Computed values

perovskite MnVO3 (Pnma), (100) surface by r2SCAN+U (remark: with the NH3 split) → NH3 adsorption energy at a metal or metalloid cation site -1.10 eV
Fe2SiO4 (Pnma), (010) surface, on: cation by r2SCAN+U (remark: with the NH3 split) → NH3 adsorption energy at a metal or metalloid cation site -1.54 eV
(10-14)-oriented CaTi(BO3)2 surface (R-3, No. 148) by r2SCAN → NH3 adsorption energy at a metal or metalloid cation site -1.20 eV
HfZr2SnO8 (hafnium zirconium tin oxide) (P2, No. 3), (11-1) facet by r2SCAN → NH3 adsorption energy at a metal or metalloid cation site -1.94 eV
Ba2Sc2O5 (barium scandium oxide) (Pbam, No. 55), (010) facet by r2SCAN (remark: with the NH3 split) → NH3 adsorption energy at a metal or metalloid cation site -0.73 eV
Ba2Ti13O22 (barium titanium oxide) (Cc, No. 9), (010) facet by r2SCAN+U → NH3 adsorption energy at a metal or metalloid cation site -1.35 eV
LuYO2(O2) (Cm, No. 8), (010) facet by r2SCAN → NH3 adsorption energy at a metal or metalloid cation site -1.33 eV
2H-YCuO2 (P63/mmc), (10-10) surface by r2SCAN → NH3 adsorption energy at a metal or metalloid cation site -0.82 eV
Gd6WO12 (R-3), (0001) surface by r2SCAN → NH3 adsorption energy at a metal or metalloid cation site -0.73 eV
MgNi4O8 (R-3m), (0001) surface by r2SCAN+U → NH3 adsorption energy at a metal or metalloid cation site -1.76 eV
FeO (iron oxide) (Immm, No. 71), (010) facet, on: cation by r2SCAN+U → NH3 adsorption energy at a metal or metalloid cation site -1.36 eV
MgMnHf2O6 (magnesium manganese hafnium oxide) (R3, No. 146), (10-11) facet by r2SCAN+U (remark: with the NH3 split) → NH3 adsorption energy at a metal or metalloid cation site -1.64 eV
In3VO6 (indium vanadium oxide) (Ia-3, No. 206), (111) facet, on: cation by r2SCAN+U (remark: with the NH3 split) → NH3 adsorption energy at a metal or metalloid cation site -1.65 eV, cation-site adsorption energy of H2O relative to that of NH3 0.65 eV
Sr2Ru3O8 (strontium ruthenium oxide) (C2/m, No. 12), (111) facet by r2SCAN → NH3 adsorption energy at a metal or metalloid cation site -0.85 eV
(110)-oriented pyrochlore Gd2Ti2O7 surface by r2SCAN → NH3 adsorption energy at a metal or metalloid cation site -1.03 eV
HfZr3O8 (hafnium zirconium oxide) (P1, No. 1), (111) facet by r2SCAN → NH3 adsorption energy at a metal or metalloid cation site -1.26 eV